Formula; Space group; Functional; Remark; ΔE_mix vs. C2221 YGaAlAs₃ and C2221 YGaBAs₃ [meV/atom]
Y₂Ga₂AlBAs₆; C2, no. 5; DFT-HSE06; doubtful: the cell and its end members may not have kept one structure; -4.053